| formula | symmetry | method | result |
|---|---|---|---|
| Zr3Ti4N8 | R-3m | r²SCAN | net spin moment 0.00 μB per atom |
| Ba7CuAl17Se32 | P1 | r²SCAN | volumetric mass density 4.10 g/cc; E_compound − E_competing phases 47 meV per atom; energy of cohesion 4.20 eV per atom |